First-principles data

| formula | space group | system | functional | result |
|---|---|---|---|---|
| AgAl₅ | P2/m | titanium-for-aluminum substitution (next to 1 Ag and 11 Al), 1 in every 30 substituted | LDA | unit-cell edge length a 4.846 Å; cell length b 2.859 Å; c-axis length 6.838 Å; average of the 12 shortest interatomic distances from the doping site 2.791 Å; volume change per atom -0.286 % |
| BP | P3m1 | carbon-for-phosphorus substitution (site 1 of 2), 1 in every 18 substituted | rev-vdW-DF2 | unit-cell edge length a 3.183 Å; c-axis length 7.065 Å; average of the 3 shortest interatomic distances from the doping site 1.572 Å; volume change per atom -2.748 % |
| TaMo₄ | Fmmm | - | LDA | unit-cell edge length a 3.141 Å; cell length b 4.462 Å; c-axis length 22.13 Å; calculated density 12.10 g/cm³; average distance from each atom to its closest neighbor 2.691 Å; shortest interatomic distance 2.682 Å |
| Sn2GeSe6 | - | sheet | PBEsol | unit-cell edge length a 3.729 Å; cell length b 19.35 Å; vertical distance between the top and bottom atoms 3.221 Å |